cubic BiNiSe (P213) by r2SCAN+rVV10 → heat of formation -0.28 eV/atom
Sc2In3 (P4/m), (310) surface by r²SCAN → workfunction 3.84 eV